Simulation summary

lacunar spinel V$_{4}$GeSe$_{8}$ | PBEsol | volume per atom: 19.4 Å^3/atom
orthorhombic Nb$_{3}$V$_{3}$Fe$_{2}$ [Fmmm] | PBEsol | volume per atom: 13.8 Å^3/atom
Hf2Se3Te [Pm] | rVV10 | volume per atom: 27.4 Å^3/atom
tetragonal ordered CsNa$_{0.5}$Li$_{0.5}$Se [P-4m2] | PET-OMat-S+D3(BJ) (machine-learned potential) | volume per atom: 30.6 Å^3/atom
orthorhombic CaAg$_{2}$TeSe$_{4}$ [Imma] | PBEsol | volume per atom: 22.8 Å^3/atom
hexagonal Hf$_{3}$Ti$_{3}$CoSb$_{2}$ [P-62m] | HSE06 | volume per atom: 18.9 Å^3/atom
orthorhombic Au$_{12}$In$_{3}$Sb [Fmm2] | PBEsol | volume per atom: 18.2 Å^3/atom
ZrAuZn2 [F-43m] | PBEsol | volume per atom: 16.6 Å^3/atom